Simulation summary

Si vacancy with added H near the interface of SiO2 on the polar faces of 4H-SiC, at a depth of 3.2 Å in 4H-SiC, measured from interface 1 between its Si face (0001) and SiO2
functional: TASK
remark: one site in one model; the same calculation in HSE06 missed its lab check
-1/-2 trap level above the valence band edge of 4H-SiC: 1.69 eV
-2/-3 trap level above the valence band edge of 4H-SiC: 2.32 eV